Within HSE06 hybrid DFT, a Si atom (bonded to 4 O at 1.59 to 1.91 Å; 3.4 Å from the defect's centre; 4.1 Å into the amorphous SiO2 from the interface) at a Si dangling bond (backed by three O) (charge +1; 3.2 Å into the amorphous SiO2 from the interface) in a stack of SiO2 film on the Si(110) substrate in model 2 (remark: one small model of the interface) is found to have an intrinsic-atomic-orbital (IAO) charge of Si (ground state) of 1.83 e. the gas-phase ion-pair formation e⁻ + 1-C6H12 → CH2CHCH2CH2CH2⁺ (rearranged) + CH3⁻ + e⁻ (parent molecule: 1-hexene) was studied in PBE0-D3(BJ)//ωB97X-D3(BJ) (remark: not checked against measurements), where its thermochemical threshold energy at 0 K equals 10.49 eV. Within LAK on r²SCAN geometries, a Zn atom (bonded to 5 O; 3.85 Å from the defect) at an O vacancy (charge 0; the missing O was bonded to 2 In and 1 Zn; nearest metals Zn at 1.7 Å, In at 1.8 Å, In at 2.3 Å, Ga at 3.2 Å and Ga at 3.2 Å) in amorphous InGaZnO4 quenched at 270 K/ps (remark: such values missed their lab check; a learned potential made the glass) is found to have a quadrupole coupling C_Q of ⁶⁷Zn of 35.3 MHz. Within DD-RSH-CAM, a B-for-O substitution (BO) in monoclinic HfO2 (P2_1/c, monoclinic) (Wyckoff position 4e, coordinated by 3 Hf and 1 O at an average distance of 2.19 Å) (remark: an unsure finite-size correction) is found to have a transition level above valence band (+5/+3) of 3.85 eV and a transition level below conduction band (+5/+3) of 2.94 eV. Dicarbonyl(methylcyclopentadienyl)(nitrosyl)molybdenum adsorbed on a full inhibitor layer of bis(dimethylamino)dimethylsilane (bound by SiMe2(NMe2)2 → SiC6H17N2* + ½ H2; 2.0 per nm²), less one molecule per cell, on bare Mo(110) (1.54 nm² cell) was studied in r²SCAN+rVV10 (remark: the adsorbed molecule has taken so much charge that it has all but reacted), where its shortest distance from the molecule's C to the surface's Mo equals 2.17 Å, its shortest distance from the molecule's N to the surface's Mo equals 2.11 Å, its height of the precursor's Mo above the undisturbed layer's top heavy atom equals -2.4 Å and its net Bader charge of the adsorbed molecule equals -3.41 e. The reaction Ga* + 3 F* + HNMe2(g) → Ga vacancy + GaF2(NMe2)(g) + HF(g) at a top Ga atom (originally bonded to 5 F) on 5-coordinated surface site of GaF3 (01-12) (2.01 nm² surface cell) was studied in r²SCAN+rVV10 (remark: this method missed its lab check on which materials etch), where its overall reaction energy per atom removed equals 4.99 eV. Within DFT (PBEsol), rutile TiO2 with 2 Al for Ti and 1 O vacancy in 16 formula units (lowest arrangement found, (110) film clamped to the lattice of RuO2, space group Cm, the ideal rutile cell's axes a ≤ b) (remark: the same calculation in PBEsol on the r2SCAN+rVV10 structure missed its lab check; the rutile cell can't hold a distortion that may lower it; for one orientation of the dopants) is found to have an optical permittivity along a of 6.28, an optical permittivity along b of 6.28 and an optical permittivity along c of 6.99. Within r²SCAN with a full core hole, an O atom (neighbours Zn at 2.05 Å (which has 4 O), In at 2.16 Å (5 O), In at 2.32 Å (5 O), In at 2.32 Å (5 O)) in amorphous oxide with a metal composition of In:Ga:Zn = 2:1:2 (undefected host, quenched structure no. 1, broadening width 1 eV, energies corrected to reproduce the experimental peak in ZnO) (remark: not checked against measurements; a learned potential made the glass) is found to have a peak cross-section of the O K-edge absorption (1st of 5 peaks) of 1.09 Mb, a peak cross-section of the O K-edge absorption (2nd of 5 peaks) of 0.54 Mb, a peak cross-section of the O K-edge absorption (3rd of 5 peaks) of 0.61 Mb, a peak cross-section of the O K-edge absorption (4th of 5 peaks) of 0.59 Mb and a peak cross-section of the O K-edge absorption (5th of 5 peaks) of 0.44 Mb. dissociative electron capture by gaseous SiCl2Br2 to give SiCl2Br + Br⁻ was studied in B2GP-PLYP-D3(BJ)//ωB97X-D3(BJ) (remark: not checked against measurements), where its thermochemical threshold energy at 0 K equals 0.58 eV. Within r²SCAN+rVV10, an As dangling bond (backed by one As, one Ga and one In) near the interface of Al2O3 on As-terminated In0.5Ga0.5As(001) (1.4 Å into the In0.5Ga0.5As from interface 2, the lower As-terminated (001) face of In0.5Ga0.5As against Al2O3, total charge 0, reaction: among the atoms of As• + HF, a step that breaks As-H and forms As-H) (remark: one path at one site in one model; the products have a lower arrangement; not checked against measurements) is found to have an energy of the final state relative to the neutral dangling bond alone and HF in the gas of -1.73 eV. adsorbed CH3C(O)CHCCH2 on Si-terminated NiSi2(111) was studied in optB88-vdW//rev-vdW-DF2 (remark: the same calculation in rev-vdW-DF2 missed its lab check), where its adsorption energy (negative if bound) equals -2.82 eV and its formation energy (against CH4(g), H2O(g) and H2(g)) equals 4.32 eV. A surface Ni atom (bonded to H and 5 Si, and to Si of the adsorbate; 0.2 Å above the adsorbate-free surface's top heavy atom) beside intact adsorbed SiH2(NMe2)2 on NiSi(010) (clean surface, Pnma indexing, b = shortest axis) (adsorbed at a surface density of 0.89 × 10¹⁴ per cm²) was studied in PBEsol ΔSCF on r²SCAN+rVV10 geometries (remark: its lab check passed, but had no case like this; the thin slab distorts; the surface is metastable, as it has a lower form), where its core-level Ni 2p3/2 binding-energy shift (relative to the substrate's own line) equals -0.46 eV. La3TiSb5 (P63/mcm) (r2SCAN structure) was studied in HSE06 + Boltzmann transport with a constant relaxation time (remark: the same calculation in r2SCAN missed its lab check on Hall coefficients for a constant mean free path; without dispersion, so weakly bound layers or chains may lie too far apart; the mean Hall coefficient's sign depends on the scattering that is assumed; so anisotropic that a polycrystal's value can lie far from the mean), where its ordinary weak-field Hall coefficient at 295 K (negative if electron-like) (field along a) equals 9.26 ×10⁻¹⁰ m³/C, its ordinary weak-field Hall coefficient at 295 K (negative if electron-like) (field along c) equals 1.45 ×10⁻¹⁰ m³/C and its ordinary weak-field Hall coefficient at 295 K (negative if electron-like) (averaged over directions) equals 6.66 ×10⁻¹⁰ m³/C. Within CCSD(T)//PBE0-D3(BJ), the gas-phase reaction Zn(OEt)2 → ZnH(OEt) + MeCHO (remark: not checked against measurements) is found to have an activation enthalpy at 298 K (one step) of 142.3 kJ/mol. Within RPBE ΔSCF on r²SCAN+rVV10 geometries, a W atom (in F5W; bonded to 5 F, and to Co of the surface) of reacted WF6 (split into F5W (on Co and Si) and F (on Si)) on clean Si-Co-Si trilayer-terminated CoSi2(111) (adsorbed at a surface density of 0.91 × 10¹⁴ per cm²) (remark: its lab check passed, but had no case like this; its calibration, in a metal, may not carry over; other products may be lower; less sure for a transition metal in a compound) is found to have a core-level W 4f7/2 binding energy (from the Fermi level, calibrated to one measured line) of 33.65 eV. Within B2GP-PLYP-D3(BJ)//ωB97X-D3(BJ), gaseous Hf(NH2)(NMe2)3 (name: amidotris(dimethylamido)hafnium) (remark: not checked against measurements; the ion is at best metastable) is found to have an adiabatic electron affinity of -0.75 eV and an anion vertical detachment energy of 0.33 eV. the Ge_Al defect 5.5 Å beneath the Al-terminated (110) surface of γ-TiAl (indices in the basis of the four-atom cell's lattice vectors) was studied in rev-vdW-DF2, where its height of Ge above the clean surface's top atoms equals -5.55 Å, its displacement of Ge from the lattice site equals 0.00 Å, its distance from Ge to the nearest Al equals 2.81 Å, its distance from Ge to the nearest Ti equals 2.81 Å, its Bader charge of Ge equals -1.52 e and its largest displacement of a host atom equals 0.03 Å. Within LAK ΔSCF on r²SCAN geometries, a Zn atom (with a share of the trapped electrons; neighbours O at 2.02, 2.03 and 2.47 Å; nearest metal Zn at 2.41 Å; 2.78 Å from the defect) at interstitial H (charge -1; as a hydroxyl; nearest metals Ga at 2.5 Å, Ga at 2.5 Å, Zn at 2.5 Å, Zn at 2.6 Å and Zn at 2.8 Å) in amorphous Ga-Zn oxide (Ga:Zn = 1:1) (remark: not checked against measurements; a learned potential made the glass; metals trap two of the electrons, and in HSE06 such forms are almost never as stable as charge +1; without the cell's charged background, about 0.2 eV higher per unit of positive charge) is found to have a core-level Zn 2p binding-energy shift (relative to its element's mean in the defect-free film) of -0.14 eV. AlF* and N(CH3)2* formation from Al(N(CH3)2)F* on the RhAl(110) surface terminated by aluminum and rhodium was studied in optB88-vdW//rev-vdW-DF2 (remark: this method puts whole depositions too far uphill), where its reaction energy (each species adsorbed separately) equals 0.52 eV. Within PW6B95-D3(BJ)//ωB97X-D3(BJ), the gas-phase abstraction Ru(cymene)(tmm) + H → Ru(cyclo[C(C(CH3)2)CHCHC(CH3)CHCH])(tmm) + H2 (cymene: p-cymene, tmm: trimethylenemethane) (remark: the same calculation in ωB97M-V missed its lab check on transition metals' reaction enthalpies) is found to have a reaction enthalpy at 298 K of -77.2 kJ/mol. Within HSE06 hybrid DFT, W on C's site in 4H-SiC (P63mc) (on the 2b site with 4 Si neighbours at a mean 1.88 Å) is found to have a distance from the W atom to its nearest neighbour, C (charge +3) of 2.16 Å, a displacement of the W atom from the lattice site (charge +3) of 1.60 Å, a distance from the W atom to its nearest neighbour, C (charge +2) of 2.21 Å, a displacement of the W atom from the lattice site (charge +2) of 1.54 Å, a distance from the W atom to its nearest neighbour, Si (charge +1) of 2.22 Å and a displacement of the W atom from the lattice site (charge +1) of 1.10 Å. Within LC-ωPBE-D3(BJ)/SMD//B3LYP-D4, Si–O bond scission in aqueous SiF3-OSiH3, a molecular model of SiO2, by H2O with the aid of H2SO4 (extra explicit H2O: 3, etchant: 1 mol/L, preassociated, mechanism: associative) (remark: this method missed its lab check) is found to have a Gibbs energy of the reactant complex relative to the separated reactants (25 °C) of 29.4 kJ/mol, a Gibbs energy of the first transition state relative to the separated reactants (Si-O forms, 25 °C) of 49.2 kJ/mol, a Gibbs energy of the first intermediate relative to the separated reactants (adduct, 25 °C) of 25.7 kJ/mol, a Gibbs energy of the second intermediate relative to the separated reactants (adduct, 25 °C) of 38.3 kJ/mol, a Gibbs energy of the third transition state relative to the separated reactants (H transfer, 25 °C) of 41.5 kJ/mol and a Gibbs energy of the third intermediate relative to the separated reactants (adduct, 25 °C) of 35.9 kJ/mol. Within spin-polarized r²SCAN+rVV10 on geometries relaxed without spin, a wurtzite AlN(0001) film sandwiched between Ti-terminated TiN(111) electrodes under short-circuit conditions (tFE = 12 cation layers, TiN (rock salt) strained to the FE, abrupt interfaces, single domain) (remark: the same calculation in r2SCAN+rVV10 missed its lab check; sensitive to spin; includes any change in the interface's bonding) is found to have a change in the electron barrier on polarization switching (pointing away from the electrode minus toward it) of -0.20 eV. Within HSE06 hybrid DFT, Dy-substituted m-phase Hf0.5Zr0.5O2 (P21/c) with a Dy cation fraction of 6.25% and a compensating O-vacancy fraction of 1.56% (unstressed, disorder represented by a single Hf15Zr15Dy2O63 quasirandom cell) (remark: not checked against measurements; 4f levels left out) is found to have a calculated band gap (counting any defect levels) of 5.35 eV.